{"compound": "dissociation of cyclo[CH(SiH)CHCHCHCH]* into cyclo[CH(Si)CHCHCHCH]* and H* on the Si-terminated IrSi(011) surface (axes b < a < c)", "method": "r2SCAN+rVV10//rev-vdW-DF2", "remark": "the same calculation in rev-vdW-DF2 missed its lab check", "transition-state energy relative to the adsorbed reactant [eV]": 0.38}
{"compound": "amorphous indium gallium zinc oxide with In:Ga:Zn = 4:1:1", "method": "HSE", "remark": "a learned potential made the glass; this method's gaps are too narrow, to judge by measurements; larger cells give narrower gaps", "theoretical energy gap including band-tail states [eV]": 2.21}
{"compound": "Ca/O co-substituted zinc-blende Al0.67Sc0.33N with cation-site Ca and anion-site O fractions of 4.17% and 4.17% respectively", "system": "0 GPa, Al30Sc16Ca2N46O2 quasirandom supercell, single configuration", "method": "r2SCAN+rVV10", "mean Bader charge on Al atoms [e]": 2.48, "mean Bader charge on Sc atoms [e]": 1.87, "mean Bader charge on Ca atoms [e]": 1.43, "mean Bader charge on N atoms [e]": -2.26, "mean Bader charge on O atoms [e]": -1.53}
{"compound": "Ta(NMe2)5 adsorbed on bare W(110)", "system": "non-dissociative adsorption, θ = 0.88 nm⁻²", "method": "r2SCAN+rVV10", "remark": "partly dissociated, with a bond stretched by over 18%; at best metastable, as a reacted form is lower in r2SCAN+rVV10", "energy cost of deforming the surface to its adsorbed geometry [eV]": 0.61, "energy cost of distorting the adsorbate from its free geometry to its adsorbed geometry [eV]": 4.50, "interaction term of the adsorption energy, with adsorbate and surface in their deformed geometries [eV]": -7.69, "nonlocal dispersion contribution to the adsorption energy [eV]": -1.73}
{"compound": "the gas-phase reaction RhCp(CO)(CNMe) → RhCp(CO) + CNMe", "system": "CNMe: methyl isocyanide", "method": "CCSD(T)//PBE0-D3(BJ)", "remark": "not checked against measurements; a ground state's spin is unsure", "bond dissociation enthalpy at 298 K [kJ mol⁻¹]": 233.8}
{"compound": "the reaction MoF5* + B* → MoF4* + BF* on Mo(110) precovered with 23.2 B per nm²", "system": "1.12 nm² cell", "method": "optB88-vdW//rev-vdW-DF2", "remark": "the same calculation in rev-vdW-DF2 missed its lab check on clean surfaces' barriers; a ligand has nearly left the adsorbed molecule; the barrier may be too high, as the path starts above the reactants' lowest state; only an estimate, as no saddle converged", "activation energy Ea (reference: reactants adsorbed separately) [eV]": 1.34}
{"compound": "gas-phase conversion of In(CH3)3 to In(HCOO)(CH3)2 via protonolysis by HCOOH with release of CH4", "method": "ωB97M-V//ωB97X-D3(BJ)", "quantum tunnelling correction factor at 100 °C from the Eckart model for the highest transition state": 1, "quantum tunnelling correction factor at 200 °C from the Eckart model for the highest transition state": 1, "quantum tunnelling correction factor at 300 °C from the Eckart model for the highest transition state": 1, "quantum tunnelling correction factor at 400 °C from the Eckart model for the highest transition state": 1}
{"compound": "isolated Mo atom on H–Si(111) with one H bonded to every outermost Si atom", "system": "surface reaction allowed", "method": "r2SCAN+rVV10", "remark": "this method missed its lab check; it reacts with the surface, and a lower structure may well be missing", "single-atom adsorption strength relative to the gas-phase atom (higher = more strongly bound) [eV]": 2.42}